Simulation summary

## low-cristobalite SiO2(101) (single-silanol coverage: 4.9 nm⁻²), band of the O-H stretch of hydrogen-bonded OH bonded to Si (one mode per cell) at the reacting site before the step O-MoCl4* + H2O → O-MoCl3(OH)* + HCl (earlier: MoCl5 binds at O-H and loses Cl as HCl), in-plane cell area of 1.6 nm²
DFT (PBEsol) results
remark: not checked against measurements
IR intensity per cell with the field normal to the surface: 170 km/mol